Within PBEsol, the band of the O-H stretch of OH bonded to Hf (the 2nd highest in wavenumber of 3 such; one mode per cell) at the reacting site before the step Hf-O-H* + InMe3 → Hf-O-InMe2* + CH4 (earlier: HfCl4 binds at O-H and loses Cl as HCl, then H2O replaces the grafted group's Cl with OH, releasing HCl (three times)) on α-cristobalite SiO2(101) with a single-silanol density of 4.9 nm⁻² (1.6 nm² cell) (remark: not checked against measurements) is found to have an IR intensity per cell with the field normal to the surface of 0.8 km/mol.